Simulation summary

compound & symmetry & case & method & remark & result \\
\hline
AlAuO2 & No. 122 & - & GGA-PBEsol & - & formation energy -1.57 eV per atom \\
Pd7Cd & Fm-3m & +1.2% biaxial strain in the (110) plane & r²SCAN & - & volume 15.5 Å³ per atom \\
RuScSrBaO6 & No. 216 & - & PBEsol+SOC & not the ground state & net magnetic moment 0.27 μB per atom \\
PbMg2H6 & No. 162 & - & GGA-PBEsol & - & hole mass (harmonic mean over directions) 0.354 m_e; shear modulus (Hill average) 19.89 GPa; Young's modulus (Hill average) 51.47 GPa; elastic constant C11 76.32 GPa; elastic constant C12 32.67 GPa \\
Pb3Al2La2Ge & No. 156 & +1.6% uniaxial strain along [11-20], other dimensions held & HSE & - & density of states within about 0.2 eV of the Fermi level 0.418 states/eV per atom; energy relative to the unstrained cell 1.976 meV/atom; uniaxial stress, positive in tension 1.352 GPa \\
Ni3MnS4 & No. 215 & - & GGA-PBEsol & - & lowest optical phonon at the zone centre (negative if imaginary) 119.5 cm⁻¹ \\
Co3Ru3MoTa & No. 115 & +0.75% shear strain between [100] and [001] & WC & - & density of states within about 0.2 eV of the Fermi level 0.930 states/eV per atom \\
Ga3In3P5As & No. 156 & +2% uniaxial strain along [1-100] & GGA-PBEsol & - & energy relative to the unstrained cell 2.826 meV/atom; uniaxial stress, positive in tension 2.011 GPa \\
AlSiO3 & No. 162 & +1.5% biaxial strain in the (0001) plane & vdW-DF2 & - & volume 11.7 Å³ per atom \\
RhK2CsO2 & No. 139 & +1% biaxial strain in the (001) plane & SCAN+rVV10 & - & net magnetic moment 0.33 μB per atom \\
AgBaPO4 & No. 113 & - & DFT-LDA & doubtful: it includes the strain energy of another functional's geometry & energy relative to the I-4 order 68.20 meV/atom \\
AgCo2 & No. 139 & - & PET-OMat-S (machine-learned potential) & - & elastic constant C44 72.90 GPa; Poisson's ratio (Hill average) 0.321; longitudinal speed of sound in a polycrystal 4.621 km/s; transverse speed of sound in a polycrystal 2.373 km/s; elastic Debye temperature 334.4 K \\